According to r2SCAN meta-GGA, a sheet of Cr2I2ClBr3 (+0.5% biaxial strain in its plane) has a theoretical electronic band gap of 1.7 eV.